According to r2SCAN meta-GGA, monoclinic Sc4Al3Ga (No. 8) has a mean Ga–neighbor distance (9 nearest neighbors) of 2.868 angstrom and a mean Al–neighbor distance (9 nearest neighbors) of 2.881 angstrom.